- BaAg2InSn (Imm2): DFT-HSE06 (remark: doubtful: it includes the strain energy of another functional's geometry) formation energy from the elements -0.35 eV atom⁻¹
- CaPbC4N4S4 (C2): SevenNet-l3i5 (machine-learned potential) formation energy from the elements -0.22 eV atom⁻¹
- ordered InP0.8As0.2 (I-4m2): DFT-PBEsol formation energy from the elements -0.20 eV atom⁻¹
- Ca3N2 (P6_3/mmc): PBEsol+D3(BJ) formation energy from the elements -0.89 eV atom⁻¹; vs observed: Ca3N2 (Ia-3): formation enthalpy = -103.2 kcal/mol
- Mg2Pt6C (Fm-3m): PET-MAD-S 1.6 (machine-learned potential) formation energy from the elements -0.43 eV atom⁻¹
- GeAsSe (Pnna): BEEF-vdW formation energy from the elements -0.18 eV atom⁻¹
- YRh2GeAs (I4mm): DFT-PBEsol formation energy from the elements -0.92 eV atom⁻¹
- LaLuO3 (P3m1): DFT-PBEsol formation energy from the elements -3.51 eV atom⁻¹
- HfSn2S2Se4 (P3m1): rVV10 formation energy from the elements -0.68 eV atom⁻¹
- AlGa2NAs2 (Imm2): DFT-HSE06 formation energy from the elements -0.37 eV atom⁻¹
- Cu2AgSbTe4 (C2/m): DFT-HSE06 formation energy from the elements -0.05 eV atom⁻¹
- Ag3LuBr6 (R3): SevenNet-l3i5 (machine-learned potential) formation energy from the elements -1.03 eV atom⁻¹
- Sn2Si3C4Ge (P3m1): DFT-PBEsol formation energy from the elements 0.46 eV atom⁻¹
- CrFePt2Pd2Cu2 (C222): DFT (LDA) (remark: not the ground state; doubtful: it includes the strain energy of another functional's geometry) formation energy from the elements -0.05 eV atom⁻¹
- WFe2 (Fd-3m): DFT-PBEsol formation energy from the elements -0.07 eV atom⁻¹
- BaLaAl2Ge2 (P-3m1): AM05 (remark: doubtful: it includes the strain energy of another functional's geometry) formation energy from the elements -0.56 eV atom⁻¹